DFT results

## copper germanium selenide (Cu2GeSe3) (Cmc21), (100) face, film 11.7 angstroms in thickness
r²SCAN results
ionization potential: 4.83 eV

## ScBr3, Se substituting for Br in a sheet, 16.7% Se
HSE06 results
ionization potential: 7.40 eV

## mercury selenide (HgSe) (Pmmn), (100) face, film 10.8 angstroms in thickness
HSE06 results
ionization potential: 5.97 eV
measured: HgSe (F-43m): ionisation energy 5.8 eV (photoelectric threshold)

## hafnium platinum sulfide (HfPt2S6) (R-3), sheet, 3-layer
r2SCAN+D3(BJ) results
ionization potential: 6.31 eV

## indium zirconium fluoride (In2ZrF6) (C2/m), (010) face, film 11.6 angstroms in thickness
BEEF-vdW results
ionization potential: 6.76 eV

## (010)-oriented ordered Ga0.8Al0.2P0.8Sb0.2 surface (Cm), film 5.9 angstroms in thickness
PBEsol results
ionization potential: 5.26 eV

## KGaPo2 (I4/mcm), (101) surface, 8.2 Å film
r²SCAN results
ionization potential: 4.66 eV

## ZrSeHI (R3m), sheet, 1 layer
r2SCAN+D3(BJ) results
remark: doubtful
ionization potential: 4.74 eV

## barium manganese platinum oxide (BaMnPtO6) (P312), (11-20) face, film 5.1 angstroms in thickness
HISS results
remark: doubtful: the cells may be in different spin or electronic states, so their differences needn't come from the stated change
ionization potential: 7.73 eV

## (110)-oriented ordered PbSe0.5Te0.5 surface (P2/m), film 7.7 angstroms in thickness
WC results
ionization potential: 4.72 eV

## lithium barium indium chloride (LiBaInCl6) (P312), (11-20) face, film 9.9 angstroms in thickness
BEEF-vdW results
ionization potential: 7.57 eV

## MgHg2Te3 (Cc), (010) surface, 13.7 Å film
HSE06 results
ionization potential: 5.55 eV